First-principles data

compound  case  functional  remark  quadrupole coupling C_Q of ¹¹⁵In [MHz]  field-gradient asymmetry η
amorphous InGaZnO4 of low density (5.24 g/cm³)  In atom (bonded to 5 O; 3.14 Å from the defect) at an O vacancy holding one H (charge -1; as H on metal; the missing O was bonded to 2 Ga and 1 Zn; nearest metals Ga at 1.4 Å, Ga at 1.4 Å, Zn at 1.9 Å, Ga at 3.8 Å and In at 3.8 Å)  r2SCAN meta-GGA  such values missed their lab check, which had only other elements; a learned potential made the glass; metals trap two of the electrons, and in HSE06 such forms are almost never as stable as charge +1  169  0.88